## In3Ga2As3Sb2 (space group R3m, rhombohedral)
PET-OMat-S+D3(BJ) (machine-learned potential) results
formation energy from the elements: -0.11 eV per atom

## RuAg2(1 1 1) slab (space group Fm-3m, cubic), 3.6 Å thick layer
DFT (LDA) results
calculated energy gap: 0.00 eV

## WSSe (space group P-3m1, trigonal), nanosheet, thickness 1 layer
PET-OMat-S (machine-learned potential) results
remark: doubtful: it includes the strain energy of another functional's geometry
formation energy from the elements: -0.68 eV per atom

## Cs2CaHgF6 (space group Fm-3m)
DFT-PBE results
total (electronic + ionic) dielectric constant: 11.0